Calculated properties

At the harmonic transition-state theory on r2SCAN+rVV10//rev-vdW-DF2 level, CH$_3$C(O)CHC(CH$_2$)O* dissociation to CH$_2$C(O)CHC(CH$_2$)O* + H* at the (100) surface of iridium (remark: the same calculation in rev-vdW-DF2 missed its lab check on barriers) shows a log10 of the rate constant of the forward reaction in s⁻¹ at 200 °C of 8.6, a log10 of the rate constant of the forward reaction in s⁻¹ at 300 °C of 9.4, a log10 of the rate constant of the forward reaction in s⁻¹ at 400 °C of 10.0 and a log10 of the site-normalized backward rate constant in s⁻¹ at unit coverages, 300 °C of 3.0.
According to HSE06 ΔSCF on r2SCAN+rVV10 geometries, a surface O atom (bonded to Si, and to V of the adsorbate; 0.1 Å above the adsorbate-free surface's top heavy atom) beside the adsorbed product of the step O-VOCl2* + H2O → O-VCl2(OH)2* (earlier: VOCl3 binds at O-H and loses Cl as HCl) on α-cristobalite SiO2(101) with 4.9 single silanols per nm² (coverage 0.61 per nm²) (remark: its lab check passed, but had no case like this; the product may have lower forms) has an E$_B$(O 1s) (adsorbate-free surface E$_{vac}$ = 0, calibrated to one experimental line) of 537.31 eV and an O 1s binding energy shift relative to the substrate peak of -0.64 eV.
According to DD-RSH-CAM, Sc on Cd's site in zinc-blende CdTe (space group F-43m) has a nearest-neighbor Sc-Te distance (charge state +1) of 2.78 Å and a Δr(Sc) from the lattice site, q = +1 of 0.07 Å.
According to transition-state theory with Eckart tunneling on ωB97M-V//ωB97X-D3(BJ), the gas-phase ligand-exchange reaction SiHBr$_3$ + BH$_3$ → SiH$_2$Br$_2$ + BH$_2$Br (remark: not checked against measurements) has a log₁₀ reaction probability per collision (100 °C, high-pressure limit) of -11.5, a log₁₀ reaction probability per collision (200 °C, high-pressure limit) of -10.0, a log₁₀ reaction probability per collision (300 °C, high-pressure limit) of -9.0 and a log₁₀ reaction probability per collision (400 °C, high-pressure limit) of -8.3.
At the optB88-vdW//rev-vdW-DF2 level, the Si$_3$H$_8$* → SiH$_3$SiH$_2$SiH$_2$* + H* step on Co/Si-terminated CoSi(100) carrying 2.6 preadsorbed acetylacetonate (acac) ligands per nm² (1.56 nm² cell, acac: acetylacetonate) (remark: the same calculation in rev-vdW-DF2 missed its lab check on clean surfaces' barriers; the clean surface's cell may differ in width; the clean surface's value is doubtful) shows an E$_{TS}$(covered) − E$_{TS}$(clean), both relative to the gas phase of 2.09 eV.
According to DFT (r2SCAN), the vacancy-P pair (V$_{\mathrm{Ge}}$–P$_{\mathrm{Ge}}$) in alpha-quartz GeO$_2$ (space group P3$_1$21, trigonal) (defect charge of -3) (remark: such values missed their lab check) has an O 1s XPS binding energy shift from the pristine host (initial-state approximation, one atom 3.7 Å away from the defect center) of -1.37 eV, an O 1s XPS binding energy shift from the pristine host (initial-state approximation, one atom 3.8 Å away from the defect center) of -1.83 eV, an O 1s XPS binding energy shift from the pristine host (initial-state approximation, one atom 3.9 Å away from the defect center) of -1.43 eV, an O 1s XPS binding energy shift from the pristine host (initial-state approximation, one atom 4.0 Å away from the defect center) of -1.06 eV, a Ge 2p XPS binding energy shift from the pristine host (initial-state approximation, one atom 4.0 Å away from the defect center) of -1.99 eV and an O 1s XPS binding energy shift from the pristine host (initial-state approximation, one atom 4.1 Å away from the defect center) of -2.05 eV.
According to r2SCAN with HSE06 band edges, H substituting for As (H$_{\mathrm{As}}$) in Al$_3$As$_4$In (space group P$\bar{4}$3m, cubic) (ordered phase of the alloy, optimal growth conditions for incorporation, chemical potentials of -0.71 eV (H) and -0.78 eV (As) relative to their elemental references) (remark: an unsure finite-size correction; not checked against measurements) has an E$_f$(q = -3, E$_F$ = E$_{VBM}$) of 9.22 eV and an E$_f$(q = -4, E$_F$ = E$_{VBM}$) of 11.75 eV.
At the r2SCAN+rVV10 level, a surface Ru atom (bonded to 9 Ru, and to Cl of the adsorbate; 1.2 Å below the adsorbate-free surface's top heavy atom; one of 2 alike) beside intact adsorbed AlMeCl2 on O(2×2)/Ru(0001) surface with hcp-site O at 1/4 ML coverage (θ = 0.99 nm⁻²) shows a shortest Ru–Ru bond length of 2.58 Å, a longest Ru-Ru bond distance of 2.74 Å and a ruthenium–chlorine bond distance to the adsorbate of 2.64 Å.
At the rev-vdW-DF2//r2SCAN+rVV10 level, the reaction Mn(NH2)* + Cl* → Mn vacancy + MnCl(NH2)(g) at a top Mn atom (originally bonded to 5 Cl) on (10$\bar{1}$4) MnCl$_2$ surface (periodic surface cell, 1.58 nm² in area) (remark: not checked against measurements) shows a desorption energy (E$_{des}$) of the etch product of 2.63 eV.
At the DFT (r2SCAN) level, AlCo (space group Pm$\bar{3}$m, cubic) (under (001)[100] shear, all other stress components relaxed) (remark: run without spin, though a magnetic state lies lower at the highest stress) shows a stored elastic energy under 21% shear deformation of 233.4 meV/atom, a stored elastic energy under 24.5% shear deformation of 306.8 meV/atom, a stored elastic energy under 28% shear deformation of 384.5 meV/atom, a stored elastic energy under 31.5% shear deformation of 463.0 meV/atom and a stored elastic energy under 35% shear deformation of 539.7 meV/atom.
According to DFT (r2SCAN), an O atom (neighbours Zn at 1.94 Å (which has 4 O), Ga at 1.95 Å (5 O), Zn at 2.00 Å (5 O), Zn at 2.06 Å (5 O)) in amorphous oxide of Ga and Zn in the atomic ratio 1:2 (melt-quench model no. 3, without defects) (remark: not checked against measurements; a learned potential made the glass) has an initial-state contribution to the O 1s binding energy shift from the average over O atoms in the defect-free film of -0.37 eV.
At the rev-vdW-DF2 level, the reaction CH2CHCHC* → CHCHCHC* + H* on Si/Ti-terminated C54-TiSi2(131) (axes a < b < c) (remark: this method missed its lab check; the barrier may be far too high, as the path may not begin at the reactant's lowest pose) shows an E$_a$ from the adsorbed reactant of 1.11 eV.
According to DFT (r2SCAN), Sn substituting for Ni at the Σ9 (221)[1-10] symmetric tilt grain boundary in CsCl-type NiAl (substituting for Ni 1.3 Å from the boundary plane, one solute atom per 0.74 nm²) (remark: not checked against measurements) has an energy of the segregated solute minus that of the solute on a substitutional site in bulk NiAl of -1.95 eV.
According to DFT (r2SCAN), Sb on N's site in WN (space group Pm-3m) (remark: not checked against measurements) has a dissolution energy of Sb with bulk Sb and N$_2$ as reference states of 7.49 eV.
At the rev-vdW-DF2 level, the reaction SiH4* → SiH3* + H* on Si-terminated tetragonal MoSi2(112) precovered with 9.7 CO per nm² (1.24 nm² cell) (remark: this method missed its lab check on clean surfaces' barriers; the surface itself rearranges; an adsorbed state may be short-lived; the layer has a lower arrangement that the search missed; may include a further rebuilding of the surface; the top lies below the separated reactants or products) shows an E$_a$ from the adsorbed reactant of 1.02 eV.
At the DFT-PBEsol level, silicon segregated at the Cu(111)∥Ti(0001) coincidence interface (A = 0.66 nm² per solute, coincidence lattice of 4:3 surface meshes, azimuthal rotation 30°, Ti strained by -0.6% and -0.6%) (remark: not checked against measurements; an idealized interface, with no sites tried inside the Ti) shows a minimum segregation energy over all sites, relative to a substitutional site in bulk Cu (negative if bound) of -0.36 eV.
At the level of a mean-field microkinetic model on optB88-vdW//rev-vdW-DF2 (worse than guessing on published processes), thermal ALD of Ni on Ni(111) from Ni(tmeda)Cl2, then HI, then H2 (doses: 10 Pa for 2 s then 100 Pa for 10 s then 100 Pa for 10 s, with 5 s purges, tmeda: tetramethylethylenediamine) (remark: this model missed its lab check; the model has no sink for the precursor's carbon, so any that stays limits growth; self-limited growth) shows a net number of Ni atoms deposited per unit area per cycle at 200 °C of 1.5 atoms/nm² and a net number of Ni atoms deposited per unit area per cycle at 300 °C of 2.4 atoms/nm².
According to hybrid DFT (HSE06), C on O's site next to Sr on Hf's site in HfZrO4 (space group Pc) (polar orthorhombic phase, Hf and Zr in alternate (001) planes, charge +1, spin 1/2, on the O site with 2 Hf and 2 Zr at a mean 2.19 Å, about C1 symmetry, nucleus: O with 1 C at 1.38 Å, 2 Hf at 2.14 to 2.56 Å and 1 Zr at 2.31 Å, 1.38 Å from the atom with the most spin) (remark: this charge is never the stable one) has an oxygen-17 hyperfine interaction tensor eigenvalue closest to zero of 5.69 MHz, an oxygen-17 hyperfine interaction tensor eigenvalue with the middle absolute value of 7.25 MHz, a ¹⁷O A-tensor eigenvalue of largest magnitude of -39.6 MHz and a core contribution to the ¹⁷O Fermi contact term of 11.0 MHz.
According to r2SCAN+rVV10, a short-circuited HfN(111)/ZnO(0001)/HfN(111) capacitor with a wurtzite film and N-terminated electrodes (8 cation planes thick, rock-salt HfN strained to fit the film, abrupt single-domain model, at the interface that the polarization points toward) (remark: not checked against measurements; an electrode reconstructed) has an interface distance d from the film's terminal cations to the electrode's first atomic layer of 2.01 Å, a first-layer buckling of the electrode of 0.00 Å, a Bader charge summed over the near half of the electrode, per interface area of -2.72 e/nm², a mean Bader charge on the outermost oxygen atoms of the film of -1.26 e and a maximum height of the film's O atoms above its outermost cation plane of -0.66 Å.
At the r2SCAN ΔSCF on r2SCAN+rVV10 geometries level, an O atom (in CH3O2; bonded to C, and to Si of the surface) of reacted HCOOH (turned into CH3O2 (with H from the slab, on Si)) on hydrogen-passivated Si(110) surface with one H per outermost Si atom (θ = 0.80 nm⁻²) (remark: not checked against measurements; other products may be lower) shows an O 1s XPS chemical shift referenced to the O atom bonded to C in the free HCOOH molecule of -2.46 eV, an initial-state contribution to the O 1s core-level shift relative to O bonded to C in gas-phase HCOOH of 0.28 eV and an O 1s BE shift due to final-state effects, referenced to O bound to C in HCOOH vapor of -2.74 eV.
According to DD-PBE0 on r2SCAN geometries, an extra In atom in amorphous La2O3 (mean over cells' lowest sites) (remark: not checked against measurements; a learned potential made the glass; charge or spin leaves the guest in some cells; this method may prefer other sites) has a trap level E$_t$ − E$_v$ (+/0) of 4.01 eV.
At the DLPNO-CCSD(T)/CBS//B3LYP-D4 plus ωB97M-V/SMD solvation with no outer waters level, the aqueous equilibrium [Sn(NH2OH)(H2O)4]²⁺ + NH2OH ⇌ [Sn(NH2OH)2(H2O)2]²⁺ + 2 H2O (ligand, in any protonation state: hydroxylamine) (remark: the same calculation in ωB97M-V/SMD missed its lab check; the method's mean absolute error on like measurements is 9.5 log units) shows a log10 of the stability constant at 25 °C of 4.7.
At the optB86b-vdW on r2SCAN geometries level, vacancy-mediated Ir diffusion in NTi$_2$ (space group P4$_2$/mnm, tetragonal) (Ti sublattice, paired with V_Ti, rich limits at the elemental references or the onset of spontaneous vacancy formation, other compounds not considered) (remark: the same calculation in r2SCAN missed its lab check; diffusion in real samples may be far faster) shows a diffusion activation energy at the equilibrium vacancy concentration under Ti-rich conditions of 5.61 eV and a diffusion activation energy at the equilibrium vacancy concentration under N-rich conditions of 3.43 eV.
According to r2SCAN+rVV10, the Ti monomer on monolayer WSe$_2$ (remark: this method missed its lab check on barriers; the search for paths was incomplete) has a lowest-barrier direction's hop activation energy of 0.294 eV.